When the point defect Li_Ba in rhombohedral barium metatitanate (R3m) (under the most favourable growth conditions for the dopant, Δμ_Li = -3 eV and Δμ_Ba = -5.79 eV relative to the elemental phases) is calculated with r²SCAN with HSE06 band edges (remark: not checked against measurements), the defect formation energy of the +3 charge state for E_F at the valence band edge is 0.52 eV, the defect formation energy of the +2 charge state for E_F at the valence band edge is 0.99 eV, the defect formation energy of the +1 charge state for E_F at the valence band edge is 1.77 eV, the defect formation energy of the -1 charge state for E_F at the valence band edge is 3.22 eV and the E_form (E_F at midgap) is 1.24 eV.
We ran transition-state theory on HSE06-D3(BJ)//r²SCAN+rVV10 on the etch step (*Si)(*SiH)2Si• + CF4(g) → (*Si)(*SiH)2SiF + CF3(g) (the dangling bond taking F from CF4) on Si(110) with a single hydrogen atom chemisorbed on each first-layer silicon atom (1.25 nm² supercell) (remark: this method missed its lab check on barriers; semilocal DFT tends to lower or remove radicals' barriers) and found that its log base 10 of the number of barrier crossings per second per open site from the gas at 25 °C and 1 Torr is -21.4, its log base 10 of the number of barrier crossings per second per open site from the gas at 250 °C and 1 Torr is -10.7, its log base 10 of the number of barrier crossings per second per open site from the gas at 600 °C and 1 Torr is -4.8 and its log10 of the forward rate constant (s⁻¹) at 25 °C, starting from the adsorbed reactant is -13.0.